Calculations on a (100) slab of SrPd$_{2}$Al$_{9}$ [No. 141] (outermost layer 2 Al, subsurface 2 Al and Pd) with r²SCAN yield a work function of 4.39 eV.
With r2SCAN with HSE06 band edges, we obtain for the point defect Li$_{Sr}$ in Ruddlesden-Popper Sr$_{2}$HfO$_{4}$ (remark: The perfect crystal gains by a distortion that a defect or a carrier set off in another calculation, so it is probably unstable at 0 K, and these numbers are for the undistorted form) a no. of unpaired e⁻ (charge +1) of 0.00, a no. of unpaired e⁻ (charge 0) of 1 and a no. of unpaired e⁻ (charge -1) of 0.00.
With r2SCAN with HSE06 band edges, we obtain for the point defect P$_{i}$ in hafnon (hafnium orthosilicate) (remark: further charges may be stable) a (5+/3+) thermodynamic transition level above the valence band edge of 2.70 eV, a (5+/3+) thermodynamic transition level below the conduction band edge of 4.55 eV, a (3+/+) thermodynamic transition level above the valence band edge of 3.79 eV, a (3+/+) thermodynamic transition level below the conduction band edge of 3.45 eV, a (+/−) thermodynamic transition level above the valence band edge of 4.01 eV and a (+/−) thermodynamic transition level below the conduction band edge of 3.24 eV.
With HSE06, we obtain for the (101) surface of LiPN2 [I-42d] (ending in half a plane of N over Li, from the bulk band edges) an electron affinity (EA) of 1.01 eV.